[ωB97X-D3(BJ)] gaseous CHFClBr, name: bromochlorofluoromethane: Br–C–H angle = 108 °, Cl–C–F angle = 110 °, Cl–C–H angle = 109 °, F–C–H angle = 110 °